DFT results

At the r2SCAN level, an O vacancy in amorphous InGaZnO4 (cooled at 3 K/ps) (mean over O sites bonded to 3 In) (remark: a learned potential made the glass; not checked against measurements) shows an energy relative to the mean O site, charge state +2 of -0.22 eV.
At the r2SCAN level, interstitial hydrogen in amorphous indium gallium zinc oxide (In:Ga:Zn = 2:1:3) (mean value for oxygen positions surrounded by 1 In, 2 Ga and 1 Zn) (remark: a learned potential made the glass; not checked against measurements) shows an energy relative to the mean O site, charge state +1 of 0.54 eV.
At the r2SCAN level, V_O defect in amorphous In-Ga-Zn oxide, In/Ga/Zn = 2/3/1 (site average, O bonded to 1×In + 2×Ga) (remark: a learned potential made the glass; not checked against measurements) shows an energy relative to the mean O site, charge state +2 of 0.09 eV.
According to r2SCAN, interstitial hydrogen in amorphous indium gallium zinc oxide (In:Ga:Zn = 4:1:1) (site average, O bonded to 2×In + 2×Zn) (remark: a learned potential made the glass; not checked against measurements) has an energy relative to the mean O site, charge state +1 of -0.09 eV.